First-principles data

| compound | symmetry | system | functional | remark | substitution energy [eV] |
|---|---|---|---|---|---|
| TiSi | Cmmm | Ta substituting for Ti, 1 in 16 | PET-MAD-S 1.6 (machine-learned potential) | - | 0.7 |
| geversite (PtSb$_{2}$) | - | gold dopant on a platinum site ($\mathrm{Au_{Pt}}$), substituted fraction x = 1/8 | DFT (PBEsol) | - | 1.3 |
| chalcopyrite CuInSe$_{2}$ | No. 122 | mercury dopant on an indium site ($\mathrm{Hg_{In}}$), substituted fraction x = 1/8 | DFT-LDA | doubtful: it includes the strain energy of another functional's geometry | 0.9 |
| LaTi$_{2}$BiO$_{6}$ | No. 155 | chlorine dopant on an oxygen site ($\mathrm{Cl_{O}}$) (3-fold site), substituted fraction x = 1/18 | DFT (PBEsol) | - | 3.4 |
| GeSb2Te4 | R-3m | In substituting for Ge, 1 in 4 | DFT (PBEsol) | - | -0.5 |
| SiO2 | R32 | Bi substituting for Si, 1 in 9 | DFT (PBE) | doubtful | 7.0 |
| Be$_{3}$Te$_{2}$S | No. 9 | boron dopant on a beryllium site ($\mathrm{B_{Be}}$) (site 3 of 3), substituted fraction x = 1/18 | DFT (r2SCAN) | - | 3.6 |
| CdHgS2 | P-4m2 | Ga substituting for Cd, 1 in 8 | revPBE+D3(BJ) | doubtful: it includes the strain energy of another functional's geometry | 0.1 |
| PdTeSe | No. 156 | sulfur dopant on a selenium site ($\mathrm{S_{Se}}$), substituted fraction x = 1/9 | PET-OMAD-S (machine-learned potential) | - | 0.2 |
| SnSSe | No. 5 | arsenic dopant on a selenium site ($\mathrm{As_{Se}}$) (site 2 of 2), substituted fraction x = 1/8 | DFT (PBE) | - | 1.6 |
| Tl$_{6}$Sb$_{5}$Bi | No. 115 | cadmium dopant on a thallium site ($\mathrm{Cd_{Tl}}$) (site 2 of 3), substituted fraction x = 1/12 | PET-OMAD-S (machine-learned potential) | - | 0.0 |
| TiSSe | - | arsenic dopant on a sulfur site ($\mathrm{As_{S}}$) in a sheet, substituted fraction x = 1/12 | DFT (PBE) | doubtful: it includes the strain energy of another functional's geometry | 1.9 |
| zinc-blende CdS | F-43m | Mg substituting for Cd, 1 in 16 | PBEsol+D3 | doubtful: it includes the strain energy of another functional's geometry | -1.6 |
| ordered WGe$_{0.5}$Si$_{1.5}$ | No. 65 | molybdenum dopant on a tungsten site ($\mathrm{Mo_{W}}$) (next to 10 Si), substituted fraction x = 1/8 | PET-MAD-S 1.6 (machine-learned potential) | - | -0.5 |
| TiMoS3Se | P3m1 | Bi substituting for Ti, 1 in 4 | MACE-MPA-0 (machine-learned potential) | doubtful: it includes the strain energy of another functional's geometry | 4.3 |
| ordered CdS$_{0.75}$Te$_{0.25}$ | No. 156 | arsenic dopant on a sulfur site ($\mathrm{As_{S}}$) (site 2 of 3), substituted fraction x = 1/12 | PET-OMat-S (machine-learned potential) | - | 1.6 |